Simulation summary

When HfTaV2Ge2 (space group P4mm) is calculated with DFT-r2SCAN, the Bader volume averaged over Hf sites is 14.2 Å3, the Bader volume averaged over Ta sites is 17.3 Å3, the Bader volume averaged over V sites is 11.8 Å3 and the Bader volume averaged over Ge sites is 19.8 Å3.
When Nd2Rh2In (space group P4/mbm) is calculated with DFT-r2SCAN, the absorptive part of the interband relative permittivity at 0.5 eV is 103, the absorptive part of the interband relative permittivity at 0.75 eV is 59, the absorptive part of the interband relative permittivity at 1 eV is 41, the absorptive part of the interband relative permittivity at 1.25 eV is 33, the absorptive part of the interband relative permittivity at 1.5 eV is 34 and the absorptive part of the interband relative permittivity at 2 eV is 20.
We ran r2SCAN+rVV10 on CsBaInCl6 (space group P-31c) and found that its distance to the convex hull is 100 meV/atom, its atomisation energy per atom is 3.64 eV atom⁻¹ and its mass density is 3.04 g/cm3.
When CaY2Mg6 (space group P6/mmm) is calculated with DFT-r2SCAN, the V_zz at the Ca nucleus is -0.35 ×10²¹ V/m², the η of the EFG at Ca is 0.00, the absolute value of the nuclear quadrupole coupling constant of calcium is 0.346 MHz, the frequency of the uppermost Ca NQR line is 0.074 MHz, the V_zz at the Y nucleus is -1.59 ×10²¹ V/m² and the η of the EFG at Y is 0.00.
We ran r2SCAN+U on Sr2La6Cu3TiO16 (space group Cmmm) and found that its maximum local spin magnetic moment μ_spin within a sphere is 0.65 μ_B.
When BiThNSe2 (space group P4/nmm) is calculated with r2SCAN+rVV10 shifted to the HSE06 gap, the refractive index in the long-wavelength limit is 4.02, the optical dielectric constant is 16.2, the index of refraction at 589 nm is 3.43, the double refraction at long wavelengths is 1.089, the birefringence Δn at 589 nm is 0.119 and the direct absorption edge (α = 1 μm⁻¹) is 1.03 eV.
When Y2Hf3Zn2 (space group R3m) is calculated with DFT-r2SCAN, the incompressibility is 80 GPa.
We ran DFT-r2SCAN on SrRhPdSn2 (space group I-4m2) and found that its V_zz at the Sr nucleus is -2.85 ×10²¹ V/m², its η of the EFG at Sr is 0.00, its absolute value of the nuclear quadrupole coupling constant of strontium is 21.0 MHz, its frequency of the uppermost Sr NQR line is 3.51 MHz, its V_zz at the Rh nucleus is -2.79 ×10²¹ V/m² and its η of the EFG at Rh is 0.00.
When C4HN5 (space group P21/c) is calculated with r2SCAN+rVV10, the V_zz at the H nucleus is 3.00 ×10²¹ V/m², the η of the EFG at H is 0.13, the absolute value of the nuclear quadrupole coupling constant of hydrogen is 0.207 MHz and the frequency of the uppermost H NQR line is 0.162 MHz.
We ran DFT-r2SCAN on Sr2Ag2Sn (space group C2/c) and found that its D(E_F) is 0.16 per eV per atom.
When TaNbSi (space group Fmmm) is calculated with DFT-r2SCAN, the C11 is 331 GPa, the C12 is 151 GPa, the C13 is 156 GPa, the C22 is 384 GPa, the C23 is 114 GPa and the C33 is 381 GPa.
When CaFeV(P2O7)2 (space group P1) is calculated with DFT-HSE06, the calculated smallest direct band-gap energy E_g,dir is 2.58 eV.